Sr4As2O (space group I4/mmm) / DD-r2SCANH with spin-orbit coupling / DD-r²SCANH direct–fundamental gap difference Eg,dir − Eg: 0.06 eV
GaSiP (space group Imm2, No. 44) / DD-r2SCANH with spin-orbit coupling / DD-r²SCANH direct–fundamental gap difference Eg,dir − Eg: 0.49 eV